Calculated properties

crystal	symmetry	case	functional	remark	result
low-density amorphous InGaZnO₄ (5.24 g/cm³)	-	O atom (bonded to 2 In and 1 Zn; 3.39 Å from the defect) at interstitial H (charge +1; as a hydroxyl; nearest metals Zn at 2.6 Å, Zn at 2.6 Å, In at 2.8 Å, In at 2.9 Å and Ga at 3.2 Å)	LAK on r2SCAN geometries	such values missed their lab check; a learned potential made the glass	nuclear quadrupole coupling constant C_Q of ¹⁷O 4.67 MHz
Si3H8 adsorbed on Si-terminated ZrSi2(021) (axes c < a < b)	-	-	r2SCAN+rVV10//rev-vdW-DF2	the same calculation in rev-vdW-DF2 missed its lab check; a pose with a barely broken bond is lower; some starts fell apart, so it may be short-lived	ΔE_ads (negative for stable adsorption) -0.77 eV; formation energy relative to SiH₄(g) and H₂(g) -0.59 eV
F on O's site in amorphous In-Ga-Zn oxide (In:Ga:Zn = 2:1:3)	-	at an O site originally bonded to In at 2.10 Å, In at 2.10 Å, Zn at 2.17 Å, In at 2.26 Å, Fermi level at the conduction band minimum, against ½F2 and ½O2	DD-PBE0	a learned potential made the glass; not checked against measurements; one site in one model	E_f (q = +1) -1.06 eV; E_f (q = -1) 0.92 eV
antipolar orthorhombic (Pbca) ZrO2 with La on 6.25% of the cation sites, Si on 3.12% of the cation sites and compensating vacancies on 1.56% of the O sites	-	stress-free, one quasi-random Zr29La2SiO63 cell	r²SCAN	not checked against measurements	short lattice constant of the pseudocubic cell 5.094 Å; intermediate pseudocubic lattice parameter 5.146 Å; longest pseudocubic lattice constant 5.282 Å
a-In–Ga–Zn–O with cation ratio In:Ga:Zn = 5:1:6	-	O atom (bonded to 2 In and 2 Zn; 2.89 Å from the defect) at interstitial H (charge -1; as a hydroxyl; nearest metals Zn at 2.4 Å, Zn at 2.5 Å, In at 2.7 Å, Zn at 2.9 Å and Zn at 3.3 Å)	HSE06 on r2SCAN geometries	such values missed their lab check; a learned potential made the glass; it may ionize in a larger cell; metals trap two of the electrons, and in HSE06 such forms are almost never as stable as charge +1; the sign means little, as η is near 1	nuclear quadrupole coupling constant C_Q of ¹⁷O 1.91 MHz
HCO_ads → CH_ads + O_ads on silicon-terminated tetragonal MoSi₂(112)	-	-	harmonic transition-state theory on optB88-vdW//rev-vdW-DF2	the same calculation in rev-vdW-DF2 missed its lab check on barriers	log10 of the forward rate constant in s⁻¹ at 200 °C 5.0; log10 of the forward rate constant in s⁻¹ at 300 °C 6.4; log10 of the forward rate constant in s⁻¹ at 400 °C 7.5
pristine wurtzite ZnO(101̄0)	-	reaction ZnCl2* + DME(g) → ZnCl2(DME)* (DME = 1,2-dimethoxyethane) at a top Zn atom (originally bonded to 3 O), 1.34 nm² cell	RPBE//r2SCAN+rVV10	not checked against measurements; a state may be metastable	ligand uptake energy (negative = exothermic) -0.12 eV
unmodified TiN (100) surface	-	ordered monolayer of the phosphonic acid C10H6F17O3P (R-PO(OH)2 → RPO3* + H2, R = 1H,1H,2H,2H-perfluorodecyl), 3.74 molecules per nm², 2 per cell	rev-vdW-DF2	this kind of calculation missed its lab check; such changes were mostly too negative	work function shift ΔΦ on coating 2.72 eV
C₂H₄⁺ formation from gas-phase CH₂FCH₂ (e⁻ + CH₂FCH₂ → C₂H₄⁺ + F + 2e⁻)	-	parent molecule: 2-fluoroethyl radical	ωB97M-V//ωB97X-D3(BJ)	not checked against measurements	thermochemical onset at 0 K 12.25 eV
Ir(111) under 3% of biaxial tension	-	-	RPBE	-	workfunction 5.31 eV
gas-phase dissociative ionization e⁻ + SbHMe → SbMe⁺ + H + 2 e⁻	-	-	B2GP-PLYP-D3(BJ)//ωB97X-D3(BJ)	not checked against measurements	thermochemical onset at 0 K 10.44 eV
alpha-Al₂O₃	R3̄c, #167	Va_O-mediated N_O diffusion, path: the lowest for long-range travel, charge -1	r²SCAN	a rival form or path lies close; a doubtful electronic state; not checked against measurements	migration barrier at a hydrostatic volumetric strain of -1.5% 5.195 eV; migration barrier at a hydrostatic volumetric strain of +1.5% 4.930 eV; diffusion barrier at -2% equibiaxial strain in the (001) plane 5.421 eV; diffusion barrier at +2% equibiaxial strain in the (001) plane 4.657 eV; Em under [100] uniaxial stress at -1% strain (most favourable orientation) 5.151 eV; Em under [100] uniaxial stress at +1% strain (most favourable orientation) 5.003 eV